When Al$_3$NbNi$_2$ (space group No. 123) is calculated with r2SCAN+rVV10, the mean density of states in a window of roughly ±0.2 eV centred on E$_F$ is 0.386 states/eV per atom.
When Pb substituting for Pd in Pd3In (space group Pm-3m) (1 in 24) is calculated with HSE06 hybrid DFT, the mean density of states in a window of roughly ±0.4 eV centred on E$_F$ is 0.306 states/eV per atom.
When O on the N site (ON) in N$_3$Y$_4$ (space group No. 221) (1 in 24) is calculated with HISS (remark: doubtful), the mean density of states in a window of roughly ±0.4 eV centred on E$_F$ is 0.305 states/eV per atom.
We ran r2SCAN meta-GGA on a (100)-oriented surface of Cu$_4$Ni$_3$ (space group No. 12) (5.4 Å film) and found that its magnetic moment is 0.29 μ_B/atom.
When a (001)-oriented surface of IrNb$_4$Ru$_5$ (space group No. 2) (12.2 Å film) is calculated with r2SCAN+SOC, the work function φ is 4.01 eV.
We ran MACE-MPA-0 (machine-learned potential) on a (0001)-oriented surface of Co$_2$CuNi$_3$ (space group No. 164) (12.1 Å film) and found that its γ$_{surf}$ is 1.73 J/m².
We ran HSE06 hybrid DFT on Ta substituting for Ti (next to 9 Pd and 5 Ti) in Ti3Pd5 (space group P4/mmm) (1 in 12) and found that its substitution energy is 0.87 eV.
We ran DFT (PBEsol) on Ca$_2$SrZn$_2$ (space group No. 65) and found that its Debye temperature (elastic) is 221.4 K.
When HfIr$_6$Sc$_4$Ti$_3$ (space group No. 8) is calculated with DFT (PBEsol), the mean density of states in a window of roughly ±0.4 eV centred on E$_F$ is 0.472 states/eV per atom and the formation energy referenced to the R$\bar{3}$m phases of Sc$_2$Hf$_2$Ir$_3$ and Sc$_2$Ti$_2$Ir$_3$ is 8.930 meV/atom.
When the (100) surface of Ti2PdSi2 (space group P4/mbm) (6.2 Å film) is calculated with HSE06 hybrid DFT, the calculated E$_{gap}$ is 0.00 eV.
When Al$_2$CoCu (space group No. 67) is calculated with WC, the mean density of states in a window of roughly ±0.4 eV centred on E$_F$ is 0.166 states/eV per atom.
We ran DFT-LDA on a neutral Ti-site vacancy (VTi) (site 1 of 2) in CuGaN$_2$Ti$_4$ (space group No. 187) (32-atom cell, from the pure elements) (remark: doubtful: it includes the strain energy of another functional's geometry) and found that its energy of formation is 4.05 eV.
We ran optPBE-vdW on Ge substituting for In in Zr5InPb3 (space group P63/mcm) (1 in 4) (remark: doubtful: it includes the strain energy of another functional's geometry) and found that its substitution energy is -1.42 eV.
When Pt on the Ru site (PtRu) in Ge$_2$MgRu$_2$ (space group No. 127) (1 in 12) is calculated with DFT (PBEsol), the mean density of states in a window of roughly ±0.4 eV centred on E$_F$ is 0.369 states/eV per atom.
We ran PET-OMat-S (machine-learned potential) on O$_8$V$_3$W (space group No. 71) and found that its Debye temperature (elastic) is 571.8 K.
When substitutional Pt (PtCu) (site 1 of 2) in Cu (space group No. 12) (1 in 27) is calculated with r2SCAN+rVV10, the mean density of states in a window of roughly ±0.4 eV centred on E$_F$ is 0.272 states/eV per atom.
When a (001)-oriented surface of Al$_2$Ru (space group No. 139) (16.8 Å film) is calculated with r2SCAN meta-GGA, the work function φ is 2.98 eV.
When Au$_3$Ge$_8$La$_4$Pt (space group No. 8) is calculated with r2SCAN meta-GGA, the formation enthalpy is -0.79 eV per atom.
We ran PET-OMAD-S (machine-learned potential) on a neutral interstitial Li atom (Li$_{i}$) in rock salt GaP (space group No. 225) (32-atom cell, Ga-rich) and found that its energy of formation is -0.32 eV.
When a (100)-oriented surface of CrInO$_3$ (space group No. 62) (5.4 Å film) is calculated with r2SCAN+rVV10 (remark: not the ground state), the magnetic moment is 0.60 μ_B/atom.
When a (100)-oriented surface of Cr$_3$MoRh$_4$ (space group No. 139) (3.7 Å film) is calculated with r2SCAN meta-GGA (remark: not the ground state; doubtful: the run may have ended in a false, metastable or unconverged electronic or spin state), the magnetic moment is 1.04 μ_B/atom.
We ran r2SCAN meta-GGA on Hf$_6$PtSe$_2$ (space group No. 189) and found that its volume is 19.5 A^3/atom.
When O substituting for N (3-fold site) in W2N3 (space group P63/mmc) (1 in 24) is calculated with r2SCAN+rVV10, the unit-cell edge length a is 2.885 Å, the length of lattice vector c is 15.41 Å, the avg. dopant–NN distance (3 neighbors) is 2.057 Å and the per-atom volume change ΔV/V$_0$ is -0.082 %.
When the (010) surface of Au4ZnGe (space group Fddd) (4.5 Å film) is calculated with HSEsol, the work function φ is 4.96 eV.
We ran DFT (PBEsol) on a (100)-oriented film of MgSbZr (about 11 Å thick (on the ordered crystal's own axes), with In for the outermost Mg) and found that its calculated E$_{gap}$ is 0.00 eV.
We ran r2SCAN meta-GGA on a (100)-oriented surface of Al$_4$InSb$_5$ (space group No. 119) (6.6 Å film) and found that its calculated smallest valence-to-conduction band gap at the same k-point is 0.721 eV.
When PtV$_8$ (space group No. 139) is calculated with DFT (PBEsol) (remark: without LO-TO splitting), the maximum zone-center phonon frequency (no LO-TO splitting) is 344 1/cm.
When N$_8$Nb$_5$Ta$_3$ (space group No. 187) is calculated with r2SCAN meta-GGA, the unit-cell edge length a is 2.962 Å and the length of lattice vector c is 22.40 Å.
When a (110)-oriented surface of RuSc$_2$Sn (space group No. 123) (9.1 Å film) is calculated with SCAN+rVV10 (remark: doubtful: it includes the strain energy of another functional's geometry), the γ$_{surf}$ is 1.69 J/m².
When the (10-10) surface of Hf3PtAl3Ge2 (space group P-62m) (17.6 Å film) is calculated with SG4 (remark: doubtful: it includes the strain energy of another functional's geometry), the γ$_{surf}$ is 1.57 J/m².
We ran HSE06 hybrid DFT on a neutral C vacancy (next to 5 Hf and 1 Zr) in Hf3ZrC4 (space group P4/mmm) (32-atom cell, from the pure elements) (remark: doubtful: it includes the strain energy of another functional's geometry) and found that its energy of formation is 1.37 eV.
We ran DFT (PBEsol) on F$_6$KPt (space group No. 166) (remark: without LO-TO splitting) and found that its maximum zone-center phonon frequency (no LO-TO splitting) is 620 1/cm.